Computed values

[r²SCAN] HgSnSr [P6₃mc]: E_form = -0.65 eV/atom
[r2SCAN+D3(BJ)] Se₈Sn₂TaZr [P2/m], neutral vacant tin site (Va(Sn)), supercell of 36 atoms (remark: doubtful: the cell, or its vacuum, may be too small for this result): mean radial shift ⟨Δr⟩ of the defect's first neighbours (negative if inward) = 0.017 angstrom, max. displacement of host atoms = 0.718 angstrom
[r²SCAN] zinc-blende HgS, vanadium substituting for mercury, sublattice concentration 1/27 (remark: doubtful: the moment doesn't fit the electron count, so bands are partly filled on this k-mesh): net spin magnetization integrated over the cell = 2.25 μ_B, maximum spin magnetic moment on a single atom = 1.834 μ_B
[CAM-B3LYP] InKO₈W₂ [P3̄m1], neutral vacant oxygen site (Va(O)) (3-fold site), supercell of 36 atoms: theoretical largest gap near EF = 7.474 eV, theoretical HOMO-LUMO energy gap ΔEHL = 7.474 eV
[GGA-PBEsol] HgTe₄Zn₃ [P1], selenium substituting for tellurium (Se(Te)) (site 4 of 4), sublattice concentration 1/16: substitution energy = -0.26 eV
[optB88-vdW] Na2YTlBr6 [R3], Co substituting for Tl, 1 in 4: net spin magnetization integrated over the cell = 2.003 μ_B, maximum spin magnetic moment on a single atom = 1.877 μ_B
[HISS] Au₂Se₄SiSr [I222], (010) slab, 15.4 Å thick: theoretical VBM–CBM gap = 2.41 eV
[EV93] Cd₄Se₅Sn [I4/mmm], (100) slab, 6.0 Å thick: electron work function = 4.02 eV